Computed values

[HSE06 + spin-orbit coupling] Cu2HgSnTeS3 in Cm, electrons: Seebeck coefficient at 300 K (doping 1e+18 per cm³) = -208 μV/K, Seebeck coefficient at 300 K (doping 1e+19 per cm³) = -70 μV/K, Seebeck coefficient at 300 K (doping 1e+20 per cm³) = -40 μV/K